compound	space group	case	functional	bulk modulus K [GPa]
tetragonal ZrYS2	#123	-	r²SCAN	116
AlMoO4	Cmmm	-	r2SCAN+U	246
tetragonal ZnOsZrLu	#129	-	r²SCAN	134
tetragonal HfMgN2	#141	-	r²SCAN	206
ZrBe2Si2	P4/mmm	no spin	r²SCAN	128
rhombohedral lithium superoxide (LiO2)	#166	-	r2SCAN+rVV10	66
cubic IrCr6Si	#200	-	PBE	262
InGaCm2O6	P21/c	-	r²SCAN	179
cubic OsRuMnSb	#216	-	r²SCAN	226
hexagonal GaLi	#194	-	r²SCAN	42
rhombohedral VRb3O3Se	#161	-	r2SCAN+rVV10	27
tetragonal Al4BeTi2Si	#123	-	r²SCAN	120
L12 Rh3Ti	-	-	PBE	231
α-sodium molybdate	-	-	r²SCAN	60
tetragonal PbSiO4	#141	-	r²SCAN	165
kesterite-type CZTSe	-	-	r2SCAN+rVV10	67